DFT results

TaVW4 (space group P4/mmm, tetragonal), neutral Ta(V), relative to the pure elements, supercell of 24 atoms by PBEsol => E_form 0.07 eV
CdHg3SeTe3 (space group Amm2, orthorhombic), neutral Se(i), relative to the pure elements, supercell of 32 atoms by PBEsol => E_form 1.10 eV
AgPbSeF (space group P4/nmm, tetragonal), neutral V(Se), relative to the pure elements, supercell of 32 atoms by vdW-DF-cx (remark: doubtful: it includes the strain energy of another functional's geometry) => E_form 2.18 eV
yttrium monocarbide (space group C2/m, monoclinic), neutral H(i), 24-atom supercell, C-rich conditions by HSE06 (remark: doubtful: it includes the strain energy of another functional's geometry) => E_form -1.12 eV
vanadium monoboride (space group Pnma, orthorhombic), neutral v(V), 32-atom supercell, V-rich conditions by PBEsol => E_form 5.14 eV
LiRuO3 (space group C2/m), neutral O vacancy (site 1 of 2), 30-atom cell, from the pure elements by HSE06 (remark: doubtful: it includes the strain energy of another functional's geometry) => E_form 1.97 eV
CsFeMo2O8 (space group P-3, trigonal), neutral Fe(Mo), relative to the pure elements, supercell of 36 atoms by PBEsol (remark: not the ground state) => E_form 4.83 eV
YMnRuC2 (space group I-4m2, tetragonal), neutral V(Mn), relative to the pure elements, supercell of 25 atoms by PET-OMat-S (machine-learned potential) => E_form 0.17 eV